We ran PET-OMAD-S (machine-learned potential) on YTlS<sub>2</sub> (R-3m, No. 166) and found that its volume is 25.0 Å³ per atom.
When MgZnSe2 (P3m1) (-0.5% biaxial strain in the (0001) plane) is calculated with PBEsol, the volume is 24.0 Å³ per atom.